Computed values

1. CaFe4P4 in P4/mmm: r2SCAN+rVV10 E_f -0.5 eV atom⁻¹